Calculated properties

DD-RSH-CAM predicts that an interstitial As atom in tungstenite (WS2) [P63/mmc] (remark: a lower state may be missing; this method missed its lab check) has a (+/2+) level relative to the valence band maximum of 0.33 eV, a (+/2+) level's depth below the conduction band minimum of 1.29 eV, a (-/+) level relative to the valence band maximum of 0.48 eV and a (-/+) level's depth below the conduction band minimum of 1.14 eV.
dielectric-dependent range-separated hybrid r²SCAN predicts that isolated Al adatom on an unsupported GaS monolayer (remark: such values missed their lab check) has a (0/+) level relative to the valence band maximum of 3.01 eV, a (0/+) level's depth below the conduction band minimum of 1.28 eV, a (+1/0) charge transition level relative to the vacuum level of -4.33 eV, a (-/0) level relative to the valence band maximum of 3.04 eV, a (-/0) level's depth below the conduction band minimum of 1.25 eV and a (0/-1) charge transition level relative to the vacuum level of -4.29 eV.
DD-r²SCAN predicts that Y on Si's site in zinc-blende SiGe [F-43m] (an ordered alloy, net spin 0 μB at charge +1 and 1 μB at charge 0) has a (0/+) level relative to the valence band maximum of 0.11 eV and a (0/+) level's depth below the conduction band minimum of 0.98 eV.
hybrid DFT (HSE06) predicts that a Sb substitutional on Te in ZnTe [F-43m] (remark: spin-orbit coupling matters here, and is left out; not converged with the cell's size; not checked against measurements) has a (-/0) level relative to the valence band maximum of 0.46 eV and a (-/0) level's depth below the conduction band minimum of 1.86 eV.
r²SCAN+rVV10 predicts that Sn on Se's site in free-standing monolayer 1T-PtSe2 (remark: an unsure charge correction; such values missed their lab check) has a (+/2+) level relative to the valence band maximum of -0.57 eV, a (+/2+) level's depth below the conduction band minimum of 2.14 eV, a (+2/+1) charge transition level relative to the vacuum level of -6.52 eV, a (2-/-) level relative to the valence band maximum of 1.93 eV, a (2-/-) level's depth below the conduction band minimum of -0.36 eV and a (-1/-2) charge transition level relative to the vacuum level of -4.02 eV.
DD-r²SCAN gives a Nb substitutional on Zr in monoclinic ZrO2 (ground-state configuration in each charge state) (remark: not checked against measurements) a (-/0) level relative to the valence band maximum of 4.81 eV, a pressure coefficient of ε(0/-1) − EV of 27 meV/GPa and a d(EC − ET)/dp, 0/-1 level of -25 meV/GPa.
hybrid DFT (HSE06) gives a C substitutional on Ti in tetragonal BaTiO3 [P4mm] (remark: the perfect host is probably unstable at 0 K; the host's gap is unsure) a (3+/4+) level relative to the valence band maximum of 0.44 eV and a (3+/4+) level's depth below the conduction band minimum of 2.92 eV.
hybrid DFT (HSE06) predicts that a monovacancy paired with an interstitial H atom in diamond cubic Si [Fd-3m] (spin-polarized, total moment 1 μB at charge state 0 and 2 μB at charge state -1) (remark: the spin is unsure) has a (-/0) level relative to the valence band maximum of 0.79 eV and a (-/0) level's depth below the conduction band minimum of 0.35 eV.
hybrid DFT (HSE06) gives a vacancy on the O sublattice in polar orthorhombic HfO2 [Pca21] (ground-state configuration in each charge state) (remark: its two charges lie on unlike sites or axes; not checked against measurements) a (+/2+) level relative to the valence band maximum of 3.72 eV, a pressure coefficient of ε(+2/+1) − EV of -11 meV/GPa and a d(EC − ET)/dp, +2/+1 level of 20 meV/GPa.
HSEsol gives a W substitutional on In paired with a vacancy on the Ga sublattice in InGaZnO4 [P2/m] (ordered-cation model, ground-state structure for each q) (remark: not checked against measurements) a (+/2+) level relative to the valence band maximum of 0.59 eV, a pressure coefficient of ε(+2/+1) − EV of -14 meV/GPa and a d(EC − ET)/dp, +2/+1 level of 37 meV/GPa.
DD-r²SCAN gives antisite As on the Al sublattice in zinc blende AlAs (ground-state configuration in each charge state) (remark: not checked against measurements) a (0/+) level relative to the valence band maximum of 1.21 eV, a pressure coefficient of ε(+1/0) − EV of 22 meV/GPa and a d(EC − ET)/dp, +1/0 level of -40 meV/GPa.
r²SCAN with HSE06 band edges + a hydrogenic model with r²SCAN's band mass gives an interstitial Cu atom in c-BP (remark: a lower state may be missing; less sure for a partly filled d or f shell) a (0/+) level relative to the valence band maximum of 1.91 eV and a (0/+) level's depth below the conduction band minimum of 0.06 eV.